When holes in the valence band of Ag₂Se₄SiZn (space group I4̄) is calculated with r2SCAN + SOC, the S (900 K, doping 1e+18 cm⁻³) is 783 μV K⁻¹, the S (900 K, doping 1e+19 cm⁻³) is 588 μV K⁻¹, the S (900 K, doping 1e+20 cm⁻³) is 390 μV K⁻¹ and the S (900 K, doping 1e+21 cm⁻³) is 193 μV K⁻¹.
When negative charge carriers (e⁻) in warwickite BMgO₄Sc is calculated with r2SCAN + SOC, the S (900 K, doping 1e+18 cm⁻³) is -757 μV K⁻¹, the S (900 K, doping 1e+19 cm⁻³) is -558 μV K⁻¹, the S (900 K, doping 1e+20 cm⁻³) is -360 μV K⁻¹ and the S (900 K, doping 1e+21 cm⁻³) is -164 μV K⁻¹.
When holes in CdZnTe2 (space group R3m) is calculated with HSE06 + SOC, the S (900 K, doping 1e+18 cm⁻³) is 600 μV K⁻¹, the S (900 K, doping 1e+19 cm⁻³) is 404 μV K⁻¹, the S (900 K, doping 1e+20 cm⁻³) is 223 μV K⁻¹ and the S (900 K, doping 1e+21 cm⁻³) is 81 μV K⁻¹.
We ran HSE06 + SOC on negative charge carriers (e⁻) in O₈Sr₆Zr (space group Fm3̄m) and found that its S (900 K, doping 1e+18 cm⁻³) is -673 μV K⁻¹, its S (900 K, doping 1e+19 cm⁻³) is -476 μV K⁻¹, its S (900 K, doping 1e+20 cm⁻³) is -290 μV K⁻¹ and its S (900 K, doping 1e+21 cm⁻³) is -135 μV K⁻¹.